Calculated properties

r2SCAN predicts that an O atom (neighbours Zn at 1.95 Å (which has 4 O), Zn at 1.99 Å (4 O), Zn at 2.06 Å (4 O), In at 2.22 Å (4 O); 2.88 Å from the defect) at an O vacancy with one H 3.9 Å away (charge 0; as H on metal; the missing O was bonded to 1 In and 3 Zn; the metals nearest to the vacant site are In at 1.9 Å, Zn at 1.9 Å, In at 2.4 Å, In at 2.6 Å and Zn at 3.2 Å) in In-Zn-O in the amorphous phase (In:Zn at. ratio 1:2) (remark: not checked against measurements; a learned potential made the glass; it may ionize in a larger cell; this form is never the stable one in HSE06) has an isotropic ¹⁷O hyperfine coupling of -45.9 MHz, a principal ¹⁷O hyperfine value (smallest in size) of -36.4 MHz, a principal ¹⁷O hyperfine value (middle in size) of -36.6 MHz and a principal ¹⁷O hyperfine value (largest in size) of -64.7 MHz.